DFT (LDA) predicts that Hf0.5Zr0.5O2 in the polar orthorhombic Pca2_1 phase (single-domain (111) epitaxial film at -3% in-plane biaxial strain, single Hf16Zr16O64 SQS, 1 ∥ long axis, 3 ∥ polarization defined relative to the fluorite phase) (remark: not checked against measurements) has an elastic tensor component C11 of 475 GPa, an elastic tensor component C22 of 427 GPa, an elastic tensor component C33 of 374 GPa, an elastic tensor component C23 of 147 GPa, an elastic tensor component C13 of 162 GPa and an elastic tensor component C12 of 214 GPa.
DFT-r2SCAN predicts that tungsten aluminium boride MAB phase (remark: not checked against measurements) has a percentage Al s character of the projected density of states at the Fermi level of 2 %, an Al p contribution to the projected density of states at the Fermi level of 14 %, an Al d contribution to the projected density of states at the Fermi level of 1 %, a B p contribution to the projected density of states at the Fermi level of 9 % and a W d contribution to the projected density of states at the Fermi level of 72 %.
r2SCAN on r2SCAN+rVV10 geometries predicts that a surface Si atom (bonded to 3 Si, and to N of the adsorbate; 0.2 Å below the adsorbate-free surface's top heavy atom) beside the adsorbed product of the step HfCp(NMe2)3 → Hf(C5H5)(NMe2)2* + NMe2* on pristine p(2×2)-reconstructed Si(100) with buckled dimers (coverage = 0.85/nm2) (remark: the product may have lower forms) has a Bader atomic charge q(Si) in the electronic ground state of 0.86 e and an atoms-in-molecules (AIM) charge on Si with the core vacancy present and its charge counted of -0.29 e.
B2GP-PLYP-D3(BJ)//ωB97X-D3(BJ) predicts that the SiHClBr + I channel of gas-phase SiHClBrI dissociation (remark: not checked against measurements) has a ΔE_diss(0 K) of 3.08 eV.
PBE0-D3(BJ)//ωB97X-D3(BJ) predicts that gaseous tBuI (name: tert-butyl iodide) (remark: not checked against measurements) has an electron affinity (adiabatic, anion in loosely held pieces) of 1.00 eV and a negative-ion vertical detachment energy (ion made up of loosely held fragments) of 2.90 eV.
HSE06 ΔSCF predicts that an N atom (bonded to 2 Si at 1.61 to 1.64 Å with an angle of 142°; 2.7 Å from the defect's centre; 3.5 Å into the amorphous Si3N4 from the interface at the Ga face (0001) of GaN) at an N vacancy (charge 0; spin moment 1 μB; 5.1 Å into the amorphous Si3N4 from the interface at the Ga face (0001) of GaN) in a stack of Si3N4 on polar GaN surfaces (remark: atoms' shifts narrowly missed their lab check; one small model of the interface; the mean of any spin-split line; includes a wider rearrangement of the stack; atoms move off their sites; includes this model's interface dipole) has a N 1s core-level shift relative to the mean binding energy inside defect-free GaN of -1.88 eV.
DFT-HSE06 predicts that wurtzite Ga0.75Sc0.25N containing 16.7 at.% aluminum relative to total cations (cell and ions relaxed to zero stress, one Ga28Sc12Al8N48 SQS cell, single ferroelectric domain) (remark: not checked against measurements) has an elastic tensor component C11 of 313 GPa, an elastic tensor component C12 of 141 GPa, an elastic tensor component C13 of 120 GPa, an elastic tensor component C33 of 268 GPa and an elastic tensor component C44 of 89 GPa.
DFT-r2SCAN gives Al replacing Hf in monoclinic hafnium(IV) oxide (total magnetic moment 2 μB for q = +1 and 1 μB for q = 0) (remark: the same atoms are lower as another defect; one charge would lose its carrier to a band; such values missed their lab check) an effective phonon energy ħΩ in charge state +1, along the +1/0 configuration coordinate of 23 meV, a Franck–Condon shift d_FC in charge state 0, from the geometry of charge state +1 of 0.65 eV, a dimensionless Huang–Rhys coupling constant S for the defect relaxing in charge state 0 from its charge +1 geometry of 16, an effective phonon energy ħΩ in charge state 0, along the +1/0 configuration coordinate of 29 meV and a FWHM at 0 K of the luminescence from electron capture by a centre of charge +1 of 0.41 eV.
PBE0-D3(BJ)//ωB97X-D3(BJ) gives gaseous PBr2 (name: phosphorus dibromide) (remark: not checked against measurements) an IP_vert of 8.62 eV, an ionization energy (adiabatic) of 8.49 eV, a vertical electron affinity of 1.50 eV, an adiabatic electron affinity (EA_a) of 1.69 eV and a vertical photodetachment energy of the anion of 1.82 eV.
PBEsol ΔSCF on r2SCAN+rVV10 geometries gives a surface Ti atom (bonded to 3 O, and to O of the adsorbate; 0.6 Å above the adsorbate-free surface's top heavy atom) beside reacted O3 (split into O (on Ti) and O2 (on Ti)) on fully oxygen-covered TiN(111), with the O adatoms extending the N sublattice and a third of them carrying H (coverage = 1.08/nm2) (remark: its lab check passed, but had no case like this; an idealized termination; other products may be lower) a ΔE_B(Ti 2p3/2) relative to the substrate line of 1.21 eV.
PBEsol on rescaled r2SCAN geometries gives an unsupported 0.91-nm-thick nanosheet with (010) faces, made of TiSi (titanium monosilicide) (Pnma, #62) (at 300 K, for charge transport in the [100] direction in a slab of 5 atomic planes) (remark: not checked against measurements; very sensitive to the Fermi level) a Sharvin conductance per unit width of 1.70 G₀/nm, a Sharvin conductance per unit cross section G_Sh/A of 0.146 ×10¹⁵ S/m², a ratio of ballistic conductance per cross-sectional area to that of the bulk of 0.576 and a bulk-normalized conductivity (CRTA, same τ as bulk) of 0.273.
rev-vdW-DF2 gives the reaction Zn(iPr-amd)(C2H5)* → Zn(C2H5)* + iPr-amd* on Co(0001) (iPr-amd: N,N'-diisopropylacetamidinate) (remark: this method missed its lab check) an activation energy from the adsorbed reactant of 0.09 eV and a saddle-point energy with respect to the gaseous reactant of -2.13 eV.